Calculated properties

Compound & Case & Method & Computed occupied–unoccupied gap at the Brillouin-zone centre (94-atom periodic sheet) [eV] \\
\hline
one HCl molecule on free-standing monolayer h-BN with a ten-atom hole (two fused rings) whose 8 rim atoms each carry one H & the relaxed defect's two sides differ, and one is called the upper, at the transition state for passing through & HSE06-D3(BJ) on r2SCAN+rVV10 geometries & 5.60 \\